First-principles data

Sc5Tc2O12 (space group C2/m) by r²SCAN shifted to the HSE06 gap => refractive index extrapolated to infinite wavelength 2.39, clamped-ion dielectric permittivity ε(∞) 5.73, refractive index at a wavelength of 589 nm 2.32, long-wavelength birefringence 0.340, refractive-index anisotropy at 589 nm 0.388, direct optical absorption onset E_onset at 1 μm⁻¹ 1.87 eV
TlAuI3 (space group C2/m, no. 12) by r²SCAN+rVV10 shifted to the HSE06 gap => refractive index extrapolated to infinite wavelength 3.13, clamped-ion dielectric permittivity ε(∞) 9.77, refractive index at a wavelength of 589 nm 2.15, long-wavelength birefringence 1.143, refractive-index anisotropy at 589 nm 0.498, direct optical absorption onset E_onset at 1 μm⁻¹ 1.00 eV